Calculated properties

Task: estimate the GW (G0W0 from r²SCAN) result for Ba$_{3}$Sc$_{2}$S$_{6}$ in I4/mmm.
Answer: calculated smallest direct gap 2.43 eV, QP renormalization factor Z$_{VBM}$ 0.76, QP renormalization factor Z$_{CBM}$ 0.79, calculated energy gap including spin-orbit interaction 2.43 eV and calculated direct band gap with SOC 2.43 eV

Task: estimate the DFT-HSE06 result for C32H32N2O2 in P-1.
Answer: calculated smallest direct gap 2.03 eV and calculated energy gap including spin-orbit interaction 1.98 eV

Q: What does DFT-HSE06 give for Rb$_{2}$YAcS$_{4}$ in P2/m?
A: The calculated smallest direct gap is 3.42 eV, the calculated energy gap including spin-orbit interaction is 3.33 eV and the calculated direct band gap with SOC is 3.35 eV.

Q: What does DFT-r2SCAN give for Dion–Jacobson RbNdTa$_{2}$O$_{7}$ in P4/mmm (remark: 4f levels left out)?
A: The calculated smallest direct gap is 2.88 eV, the calculated energy gap including spin-orbit interaction is 2.61 eV and the calculated direct band gap with SOC is 2.79 eV.
When RbNdTa2O7 (phase not stated) is measured, the band gap is 4.54 eV (powder).

Task: estimate the DFT-HSE06 result for RbNbOBr$_{4}$ in C2.
Answer: calculated smallest direct gap 2.89 eV, calculated energy gap including spin-orbit interaction 2.73 eV and calculated direct band gap with SOC 2.75 eV

Q: What does DFT-HSE06 give for K$_{2}$Co$_{2}$(SO$_{4}$)$_{3}$ in P2$_{1}$2$_{1}$2$_{1}$?
A: The calculated smallest direct gap is 4.71 eV.

Q: What does r²SCAN+U give for Fe3O2F4 in C2/m?
A: The calculated smallest direct gap is 0.85 eV.

Task: estimate the DFT-HSE06 result for KPH$_{2}$Cl$_{8}$ in P$\bar{1}$.
Answer: calculated smallest direct gap 3.44 eV and calculated energy gap including spin-orbit interaction 3.34 eV

Q: What does DFT-HSE06 give for Li3U2PuS6 in C2/m?
A: The calculated smallest direct gap is 0.21 eV.

Q: What does DFT-r2SCAN give for HgTeF$_{6}$ in P$\bar{3}$1c?
A: The calculated smallest direct gap is 2.16 eV and the calculated energy gap including spin-orbit interaction is 1.90 eV.

Task: estimate the DFT-HSE06 result for RuAsP in Pmn21.
Answer: calculated smallest direct gap 1.52 eV and calculated energy gap including spin-orbit interaction 0.96 eV
Experimentally, RuAsP (phase not stated) has an optical gap of 0.8 eV (298 K, approximate, sintered powder, diffuse reflectance).

Q: What does DFT-HSE06 give for CdAl$_{2}$Te$_{3}$Se in P1?
A: The calculated smallest direct gap is 2.57 eV, the calculated energy gap including spin-orbit interaction is 2.34 eV and the calculated direct band gap with SOC is 2.34 eV.

Task: estimate the DFT-r2SCAN result for BaPb$_{3}$O$_{4}$ in P$\bar{6}$2c.
Answer: calculated smallest direct gap 2.46 eV and calculated energy gap including spin-orbit interaction 2.39 eV

Q: What does DFT-HSE06 give for Na2HgCl4 in Cmmm?
A: The calculated smallest direct gap is 3.75 eV, the calculated energy gap including spin-orbit interaction is 3.71 eV and the calculated direct band gap with SOC is 3.71 eV.

Q: What does DFT-HSE06 give for Rb2Zn5As4 in Cmcm?
A: The calculated smallest direct gap is 1.34 eV and the calculated energy gap including spin-orbit interaction is 0.93 eV.

Q: What does DFT-HSE06 give for NdBi$_{2}$O$_{4}$I in P4/mmm (remark: 4f levels left out)?
A: The calculated smallest direct gap is 2.50 eV.